Simulation summary

At the r2SCAN+rVV10 with HSE06 band edges level, Mg on Sn's site in MgZnSn2As4 (I-4) (site 2d at 0 0.5 0.75, in the growth that favours it most) (remark: further charges may be stable) shows a defect formation enthalpy with the Fermi energy at midgap of 1.36 eV.

At the r2SCAN with HSE06 band edges level, a Sn atom occupying an In lattice site in Cu2InGaS4 (I-4, tetragonal) (under the most favorable growth conditions for the defect) shows a defect formation enthalpy with the Fermi energy at midgap of 0.50 eV.

At the r2SCAN with HSE06 band edges level, a Si atom occupying an Al lattice site in double perovskite Sr2AlNbO6 (under the most favorable growth conditions for the defect) (remark: further charges may be stable) shows a defect formation enthalpy with the Fermi energy at midgap of -0.46 eV.

At the r2SCAN+rVV10 with HSE06 band edges level, a vacant Se site in InSiSe3 (P-31m, trigonal) (under the most favorable growth conditions for the defect) shows a defect formation enthalpy with the Fermi energy at midgap of 1.51 eV.

At the r2SCAN with HSE06 band edges level, a Ca-on-Ta antisite in Ca4Ta2O9 (P21/c, monoclinic) (Wyck. 4e, frac. coords 0.33 0.51 0.16, defect's lowest-energy growth limit) shows a defect formation enthalpy with the Fermi energy at midgap of 1.92 eV.

According to r2SCAN+rVV10 with HSE06 band edges, a native S interstitial in GeSiS3 (P21/c, monoclinic) (under the most favorable growth conditions for the defect) (remark: further charges may be stable) has a defect formation enthalpy with the Fermi energy at midgap of 1.20 eV.

At the r2SCAN+rVV10 with HSE06 band edges level, a F atom occupying a S lattice site in CsCuS4 (P212121, orthorhombic) (4a site at x = 0.18, y = 0.9, z = 0.1, growth conditions giving the lowest defect formation energy) shows a defect formation enthalpy with the Fermi energy at midgap of 1.24 eV.

At the r2SCAN+rVV10 with HSE06 band edges level, an O atom occupying a S lattice site in AuPS4 (P-1, triclinic) (2i, frac. coords. 0.19 0.77 0.48, growth conditions minimizing the defect's E_form) shows a defect formation enthalpy with the Fermi energy at midgap of 0.99 eV.

According to r2SCAN with HSE06 band edges, interstitial H in HfTiO4 (P2/c) (in the growth that favours it most) has a defect formation enthalpy with the Fermi energy at midgap of 0.46 eV.

At the r2SCAN+rVV10 with HSE06 band edges level, a H interstitial defect in WS2 (P-6m2, hexagonal) (under the most favorable growth conditions for the defect) shows a defect formation enthalpy with the Fermi energy at midgap of 2.26 eV.

At the r2SCAN+rVV10 with HSE06 band edges level, a F atom occupying a Te lattice site in ordered Hg0.5Cd0.5Te (Pmn21, orthorhombic) (2a site at x = 0, y = 0.42, z = 0.87, growth conditions giving the lowest defect formation energy) shows a defect formation enthalpy with the Fermi energy at midgap of 1.26 eV.

According to r2SCAN+rVV10 with HSE06 band edges, Ba on Cs's site in CsKZrS3 (C2/c) (in the growth that favours it most) (remark: further charges may be stable) has a defect formation enthalpy with the Fermi energy at midgap of -0.05 eV.

According to r2SCAN+rVV10 with HSE06 band edges, an O atom occupying a Cl lattice site in Be2Te7Cl6 (Pnnm, orthorhombic) (8h site at (0.14, 0.15, 0.15), in equilibrium with the host's decomposition products) has a defect formation enthalpy with the Fermi energy at midgap of 1.87 eV.

At the r2SCAN+rVV10 with HSE06 band edges level, N on S's site in LaInGeS4 (P21) (site 2a at 0.01 0.26 0.78, in the growth that favours it most) shows a defect formation enthalpy with the Fermi energy at midgap of 1.85 eV.

At the r2SCAN with HSE06 band edges level, a N-on-Al antisite in YAl7N8 (Cm, monoclinic) (4b position, fractional coordinates 0.25, 0.26, 0.51, optimal growth conditions for forming the defect) (remark: further charges may be stable) shows a defect formation enthalpy with the Fermi energy at midgap of 6.70 eV.

According to r2SCAN+rVV10 with HSE06 band edges, Ba vacancy in BaMgBiF (P4/nmm) (in the growth that favours it most) (remark: further charges may be stable) has a defect formation enthalpy with the Fermi energy at midgap of 2.23 eV.